RbMgBi (P4/nmm), Sb substituting for Bi, 1 in 8 / AM05 / calculated largest energy gap near the Fermi level 0.416 eV / calculated energy gap between occupied and unoccupied states 0.416 eV